Calculated properties

shorted capacitor of monoclinic (P21/c) HfO₂ (001) between O-ended RuO₂(100) electrodes, 8 cation planes thick, clamped to the polar phase's lattice, twofold axis a along the polar phase's long axis, rutile RuO2 strained to fit the film, single domain by r2SCAN+rVV10 (remark: not checked against measurements; an electrode reconstructed; an interface reacted; an energy is sensitive to spin; an electrode reconstructed in the reference capacitor) => energy relative to the same capacitor with the film in the polar phase 2 meV per formula unit, interfacial and field component of the energy relative to the capacitor with a polar film 0.41 J m-2
R3m InGaZnO₄ with 11.1% of the Ga atoms replaced by V (1.4×10²¹ cm⁻³), layered Ga/Zn ordering, periodically repeated neutral impurities of C_s symmetry, r2SCAN lattice of the pure host crystal, spin-orbit coupling not included by HSE06 on r2SCAN geometries (remark: not checked against measurements; another form is close in energy, and other methods may prefer it) => mean energy of the minority-spin V d level in the conduction band above the valence band edge 6.08 eV, onset of the minority-spin V d-derived conduction-band states above the VBM 5.97 eV, upper edge of the minority-spin vanadium d level in the conduction band above the valence-band maximum 6.33 eV, occupancy of the minority-spin V d level in the conduction band 0.0 %, V site projection of the spin-minority V d-derived conduction-band state 67 %
amorphous indium-gallium oxide (1:5 In:Ga), O atom (of a hydroxyl; neighbours Ga at 1.86 Å (which has 5 O), In at 2.26 Å (6 O); H at 0.982 Å; 0.98 Å from the defect) at interstitial H (charge +1; as a hydroxyl; nearest metals Ga at 2.3 Å, Ga at 2.5 Å, Ga at 2.7 Å, In at 2.9 Å and In at 3.1 Å), 1 eV broadening applied, energy calibrant: measured ZnO peak by r2SCAN with a full core hole (remark: such values missed their lab check; a learned potential made the glass) => leading-edge position of the O K-edge XAS at σ_abs = 0.25 Mb 533.49 eV, O K-edge XAS centroid (528–548 eV) 539.67 eV, O K-edge XAS peak position (1st of 2 peaks) 537.6 eV, O K-edge absorption peak energy (2nd of 2 peaks) 539.3 eV
reaction Si2H6* → 2 SiH3* on Ni-terminated δ-Ni2Si(100) (axes b < a < c) precovered with 13.4 Si per nm², 1.05 nm² surface supercell by optB88-vdW//rev-vdW-DF2 (remark: the same calculation in rev-vdW-DF2 missed its lab check on clean surfaces' barriers; the surface itself rearranges) => reverse activation energy relative to the separately adsorbed products 2.64 eV
the aqueous cleavage of the Si-O bond of Si(CH=CH2)(CH3)2-OSiH3 (a cluster model of a silylated oxide or low-k film) by water (helped by H3PO4), 3 further explicit waters, etchant at 1 mol/L, associative path by LC-ωPBE-D3(BJ)/SMD//B3LYP-D4 (remark: this method missed its lab check) => Gibbs energy change ΔG for forming the prereaction complex from the separated reactants at 25 °C 15.9 kJ/mol, Gibbs activation energy ΔG‡ of TS1 measured from the separate reactants (2 H transfers with formation of the Si-O bond, 25 °C) 101.0 kJ/mol, ΔG of the adduct intermediate with respect to the separate reactants at 25 °C 100.2 kJ/mol, free energy of the product complex with respect to the isolated reactants at 25 °C 33.2 kJ/mol
4H-polytype SiC(0001) with every topmost Si atom bearing one OH, ordered monolayer of the silanetriol C10H7F17O3Si (O-H* + R-Si(OH)3 → O-Si(OH)2R* + H2O, R = 1H,1H,2H,2H-perfluorodecyl), grafting density 3.05 molecules/nm², 1 per simulation cell by optB88-vdW on rev-vdW-DF2 geometries (remark: not checked against measurements; on the hexagonally stacked one of this polytype's two terraces; the silanes aren't cross-linked; the reference surface relaxed to a lower form) => reaction energy per molecule relative to the uncoated surface and gas-phase molecules (negative = favorable) -1.69 eV
an extra Al atom in amorphous GeS2, charge 0, mean over cells by r²SCAN (remark: a learned potential made the glass; charge or spin leaves the guest in some cells; the guest binds to a flaw of the glass in some cells) => Bader charge of Al at the start of migration 2.35 e, total spin magnetic moment at the initial NEB endpoint 1 Bohr magnetons, d_NN(Al) in the initial state of migration 2.21 Å, initial-state strain energy of the glass matrix for migration 3.46 eV
(101) surface of α-cristobalite SiO₂ with a single-silanol density of 4.9 nm⁻², N atom (in a molecule with no bond to the surface; bonded to 2 C and Mo; accepting an H bond from O; one of 2 alike) of intact adsorbed Mo(NtBu)2(NMe2)2, adsorbed at a surface density of 0.61 × 10¹⁴ per cm² by r2SCAN+rVV10 => nitrogen–carbon bond length 1.46 Å, nitrogen–molybdenum bond length 1.98 Å, H···A contact length of the accepted hydrogen bond (D = O) 2.08 Å, z − z(top heavy atom of the adsorbate-free surface) 2.3 Å
gas-phase dissociative electron attachment e⁻ + B(iPr)3 → B(iPr)2⁻ + iPr by r2SCAN-D4//ωB97X-D3(BJ) (remark: not checked against measurements) => thermochemical threshold at 0 K 3.59 eV
CH3CH2O adsorbed on Rh(111) precovered with 1.9 (MeCp) per nm², 1.57 nm² cell by rev-vdW-DF2 => q_Bader(ads) -0.46 e, work function shift upon adsorption -0.13 eV, highest harmonic wavenumber of the adsorbate 3004 cm⁻¹
thermal ALD of NiAl on Al-terminated NiAl(100) using Ni(CH₂CHCH₂)₂, Al(CH₃)₂Cl and H₂ in sequence, doses: 10 Pa for 2 s then 100 Pa for 10 s then 100 Pa for 10 s, with 5 s purges by a mean-field microkinetic model on RPBE//rev-vdW-DF2 (worse than guessing on published processes) (remark: this model missed its lab check; growth from the precursor alone may be false; the model has no sink for the precursor's carbon, so any that stays limits growth; the cycles deposit an excess of the co-reactant's metal, with solid C favoured; the co-reactant alone keeps depositing its own metal) => net Al atom uptake per ALD cycle at 400 °C 100 atoms/nm², net Ni atom uptake per ALD cycle at 400 °C 0.027 atoms/nm²
gaseous GaH(NH3), name: amminehydridogallium by G0W0@ωB97X-D3(BJ)//ωB97X-D3(BJ) (remark: not checked against measurements) => E_B of occupied level 2 (numbered from the HOMO, degenerate levels grouped) 11.0 eV, E_B of occupied level 3 (numbered from the HOMO, degenerate levels grouped) 13.8 eV, E_B of occupied level 4 (numbered from the HOMO, degenerate levels grouped) 17.7 eV, E_B of occupied level 5 (numbered from the HOMO, degenerate levels grouped) 25.0 eV, E_B of occupied level 6 (numbered from the HOMO, degenerate levels grouped) 28.8 eV
Ge (Fd-3m) substitutionally doped with 1.4×10²¹ cm⁻³ Mg (3.12 at.%), neutral dopants on a regular lattice, r2SCAN cell of the dopant-free crystal, SOC off, L valley used for the CBM by r²SCAN (remark: the same calculation in HSE06 missed its lab check) => increase in the absorption threshold energy on adding the same number of holes to the undoped host in jellium 1.296 eV, Drude effective mass of the pure host with as many valence-band holes on a homogeneous negative background 0.363 m0, unscreened Drude plasma frequency of the pure host with equivalent jellium-compensated hole doping 3.22 eV
amorphous In-Ga-Zn-O (In:Ga:Zn = 3:1:2), O atom (neighbours Ga at 1.85 Å (which has 3 O), Zn at 1.95 Å (4 O), In at 2.08 Å (5 O); 3.04 Å from the defect) at an O vacancy with one H 2.2 Å away (charge 0; as H on metal; the missing O was bonded to 2 In and 1 Ga; the metals nearest to the vacant site are Ga at 1.7 Å, In at 2.0 Å, In at 2.4 Å, Ga at 3.4 Å and Zn at 3.5 Å) by HSE06 on r2SCAN geometries (remark: not checked against measurements; a learned potential made the glass; this form is never the stable one in HSE06) => isotropic hyperfine interaction constant of the ¹⁷O nucleus -54.1 MHz, smallest-magnitude principal value of the ¹⁷O hyperfine tensor -45.0 MHz, intermediate-magnitude principal component of the oxygen-17 hyperfine interaction -45.6 MHz, largest-magnitude principal value of the ¹⁷O hyperfine tensor -71.7 MHz
Ni (nickel) (Fm3̄m, #225), vacancy-trapped sulfur, ferromagnetic host with equilibrated vacancies, in 1 bar H₂S + 1 bar H₂, compound phases excluded by PBEsol on rescaled RPBE geometries (remark: not checked against measurements; beyond the dilute limit, so only a formal value) => log₁₀ solubility of S (S/host atomic ratio) at 800 °C -1.5
Mo₅Si₃ (pentamolybdenum trisilicide) (I4/mcm, #140), added Mo atom, occupying a Si site after displacing its Si atom by r2SCAN + dilute-defect thermodynamics (remark: not checked against measurements) => E_f,eff (low T, stoichiometric composition) 5.73 eV
reaction TiCpCl3* → TiCl3* + (Cp)* on Al-terminated γ-TiAl(110) precovered with 6.6 H per nm², 1.37 nm² surface supercell by harmonic transition-state theory on r2SCAN+rVV10//rev-vdW-DF2 (remark: the same calculation in rev-vdW-DF2 missed its lab check on clean surfaces' barriers; the energy of spin polarization is rev-vdW-DF2's; counts from the reactant's rearranged layer; the top may be too high, as its layer is in a higher form than the reactant's; DFT didn't follow the whole path; the slab's lower magnetic state isn't used; may be too fast, as any rise to the separated fragments isn't counted) => common logarithm of the reaction probability per surface collision from the gas phase at 300 °C, layer blocking not included 0.0
amorphous In-Ga-Zn-O (In:Ga:Zn = 1:1:4), Zn atom (neighbours O at 1.94, 2.03 and 2.04 Å; H at 1.69 Å; nearest metal Zn at 2.67 Å; 1.69 Å from the defect) at an O vacancy holding one H (charge +1; as H on metal; the missing O was bonded to 1 In and 3 Zn; nearest metals Zn at 1.8 Å, Zn at 1.8 Å, Zn at 2.0 Å, In at 2.4 Å and Ga at 3.6 Å) by HSE06 ΔSCF on r2SCAN geometries (remark: not checked against measurements; a learned potential made the glass; without the cell's charged background, about 0.2 eV higher per unit of positive charge) => ΔBE(Zn 2p) relative to the Zn mean in the defect-free film 1.04 eV
bixbyite indium oxide (Ia3̄, #206), complex of an In vacancy and In-site Zr (VIn–ZrIn), charge -1, spin 1/2, on the In site with 6 O at a mean 2.18 Å and the In site with 6 O at a mean 2.19 Å, about C1 symmetry, nucleus: In with 6 O at 2.14 to 2.20 Å, 4.51 Å from the atom with the most spin by HSE (remark: this charge is never the stable one; the isotropic part lacks core polarization) => indium-115 isotropic HFC constant -21.7 MHz, axial component of the ¹¹⁵In hyperfine tensor, (A∥ − a_iso)/2 1.11 MHz
cubic boron arsenide, migration of the La_B–V_B pair, path: the lowest for long-range travel, charge -3 by HSE (remark: not checked against measurements) => migration energy barrier 3.30 eV, pressure derivative of the migration barrier, dE_m/dP -2.0 Å3, rate of change of the diffusion barrier with equibiaxial tensile strain in the (001) plane, lowest value over orientations -13 meV/%, rate of change of the diffusion barrier with equibiaxial tensile strain in the (001) plane, highest value over orientations 74 meV/%, minimum strain derivative of the migration barrier over orientations, uniaxial stress along [110] (tensile strain positive) -32 meV/%, (∂E_m/∂ε)_max over orientations, uniaxial stress along [110], tension positive 52 meV/%
AlN(0001) with 3/4 ML of F (1 ML = one per top-layer Al atom), surface Al atom (bonded to F and 3 N; 1.7 Å below the adsorbate-free surface's top heavy atom; one of 5 alike) beside intact adsorbed SiH2Cl2, adsorbed at a surface density of 1.00 × 10¹⁴ per cm² by PBEsol ΔSCF on r2SCAN+rVV10 geometries (remark: its lab check passed, but had no case like this; the slab has an unscreened polarization field; the slab's own field lowers the top's lines by roughly 0.55 eV against the substrate's; at best metastable, as a reacted form is lower; a bond of the surface opens) => Al 2p3/2 binding energy shift relative to the substrate peak -0.38 eV
amorphous In-Ga-Zn-O (In:Ga:Zn = 3:2:1), O atom (bonded to 2 In and 1 Ga at 1.85 to 2.10 Å), melt-quench model no. 4, without defects by r²SCAN (remark: such values missed their lab check; a learned potential made the glass) => ¹⁷O C_Q 5.84 MHz, quadrupolar asymmetry 0.47
the reaction Cu(acac)2(g) + 3/2 [AlI3]2(g) + 5/2 H2(g) → CuAl(s) + 2 Al(acac)I2(g) + 5 HI(g), acac: acetylacetonate by r2SCAN+rVV10//rev-vdW-DF2 (remark: this method missed its lab check, putting depositions too far uphill) => electronic energy change of the reaction, ΔE 0.40 eV, Gibbs free energy of reaction at 200 °C and 1 bar partial pressure of each gas -1.14 eV, Gibbs free energy of reaction at 300 °C and 1 bar partial pressure of each gas -1.42 eV, Gibbs free energy of reaction at 400 °C and 1 bar partial pressure of each gas -1.69 eV
HfZrO4 (Pc), Si on Hf's site next to a vacancy of O, polar orthorhombic phase, Hf and Zr in alternate (001) planes, charge +1, spin 1/2, on the O site with 2 Hf and 2 Zr at a mean 2.19 Å, about C1 symmetry, nucleus: O with 2 Zr at 2.05 to 2.10 Å and 1 Hf at 2.14 Å, 5.09 Å from the atom with the most spin by r2SCAN on HSE06 geometries (remark: this charge is never the stable one) => oxygen-17 quadrupole coupling constant (QCC) 1.66 MHz, atomic spin population (Voronoi partitioning) 0.014 electrons
reaction Ir(EtCp)(cod)* → Ir(cod)* + (EtCp)* on Ir(211) precovered with 5.5 H per nm², 1.82 nm² cell, cod: 1,5-cyclooctadiene by optB88-vdW//rev-vdW-DF2 (remark: the same calculation in rev-vdW-DF2 missed its lab check on clean surfaces' barriers; the barrier may be far too high, as the path may not begin at the reactant's lowest pose; any barrier to entering the layer is left out; DFT didn't follow the whole path) => TS energy vs. gas-phase reactant -0.52 eV
monoclinic gallium oxide, complex of an O vacancy and O-site C (VO–CO), charge -1, spin 1/2, on the O site with 3 Ga at a mean 1.91 Å and the O site with 4 Ga at a mean 2.01 Å, about Cs symmetry, nucleus: O with 3 Ga at 1.84 to 1.94 Å, 3.27 Å from the atom with the most spin, mean of 2 alike by DD-PBE0 on HSE06 geometries (remark: this charge is never the stable one) => ¹⁷O hyperfine coupling (A_xx + A_yy + A_zz)/3 -11.8 MHz, ¹⁷O dipolar hyperfine coupling T (A∥ = a_iso + 2T) -2.03 MHz, oxygen-17 quadrupole coupling constant (QCC) 4.99 MHz, atomic spin population (Voronoi partitioning) 0.023 electrons
clean C54-TiSi₂(001), reacted SiBr4 (split into Br2Si (on Si and Ti) and 2 × Br (on Ti)), adsorbed at a surface density of 0.64 × 10¹⁴ per cm² by r2SCAN on r2SCAN+rVV10 geometries (remark: the thin slab distorts; the surface is metastable, as it has a lower form; other products may be lower) => work function with the adsorbate present 4.53 eV
Ta_3 on single-layer MoSe₂, most stable configuration found, no reaction with the surface by GGA-PBEsol (remark: the same calculation in r2SCAN+rVV10 missed its lab check; rests on an intact structure that is metastable against reacting with the surface) => cluster binding energy per atom vs. separated adatoms on the surface (positive = bound) 2.49 eV, ΔE for detaching one adatom to infinite separation on the surface 4.88 eV, ΔE per atom relative to bulk metal 3.59 eV, average binding energy per atom of the supported cluster, free-atom reference (positive = bound) 5.34 eV
OH-terminated amorphous HfO₂ (6.7 OH nm⁻²), Cl atom (bonded to Si; one of 2 alike) of intact adsorbed SiCl2, adsorbed at a surface density of 0.84 × 10¹⁴ per cm² by r2SCAN ΔSCF on r2SCAN+rVV10 geometries (remark: its lab check passed, but had no case like this; one small patch, and a learned potential made the glass; a bond of the surface opens) => Cl 2p3/2 core-level binding energy (CLBE, from the surface's pre-adsorption vacuum level, aligned to one measured peak) 202.93 eV
Mo (molybdenum) (Im3̄m, #229), substrate-free layer, 4.91 nm thick, parallel to the (110) plane, number of atomic layers: 22, T: 300 K, transport axis: [11̄1̄] by RPBE on rescaled r2SCAN geometries (remark: not checked against measurements) => conductance per unit width in the ballistic limit 78.1 G₀/nm, ballistic conductance per unit area 1.23 ×10¹⁵ S/m², ballistic conductance per unit area normalised by its bulk value 1.00, conductivity relative to bulk at the same constant relaxation time 0.906
otherwise clean GaAs(001)-β2(2×4), reaction C2H5* + H* → C2H6(g) (recombinative desorption) at a threefold atom at the trench's edge and the dimer atom that it bears (Ga-C2H5 and As-H), 2.55 nm² cell by HSE06-D3(BJ)//r2SCAN+rVV10 (remark: r2SCAN+rVV10 missed its lab check on barriers; a higher saddle may lie on the way; the surface rearranged as it relaxed) => activation barrier 1.79 eV, reverse barrier from the adsorbed products 2.00 eV
dimer-reconstructed Si(100)-(2×1) surface with each dimer atom capped by one Cl, etch step (*Si)2SiCl2 + Br(g) → (*Si)SiBrCl2 + *Si• (Br• breaking the Si-Si back bond; once the site has reacted with 1 Cl2), surface unit cell of 1.18 nm² by r2SCAN+rVV10 (remark: includes the strain of a crowded layer; the path was followed in a higher electronic state; without the halogen atom's spin-orbit coupling) => zero-point energy correction to the reaction energy, from separated reactants to product 0.03 eV